Compound	Space group	Functional	Remark	Result
V$_{2}$Ni$_{7}$	C2/m	BLYP	doubtful: it includes the strain energy of another functional's geometry	E$_{f}$ -0.07 eV atom⁻¹
AgCd$_{2}$AlTe$_{4}$	I-42m	r2SCAN	-	calculated band gap E$_{g}$ 1.39 eV
Ag12In3Sn	P4/mmm	SevenNet-l3i5 (machine-learned potential)	-	atomic volume 19.2 Å3/atom
ordered Ca$_{2}$Sn$_{0.5}$Si$_{0.5}$O$_{4}$	Cmmm	r2SCAN	-	atomic volume 12.1 Å3/atom